Calculated properties

| Compound | Space group | Case | Functional | Density of states within about 0.4 eV of the Fermi energy [states/eV per atom] |
|---|---|---|---|---|
| tetragonal Th₂AlH₄ | I4/mcm | neutral Al vacancy, simulation box of 42 atoms | DFT-PBEsol | 0.376 |
| orthorhombic Ta₂Si | Ibam | with -1% equibiaxial strain applied parallel to (100) | DFT-PBE | 0.572 |
| TiTaC2 | R-3m | neutral Ti vacancy, 32-atom cell | DFT-PBEsol | 0.261 |
| VS₂ | - | neutral S vacancy in a sheet, simulation box of 36 atoms | DFT-PBE | 0.547 |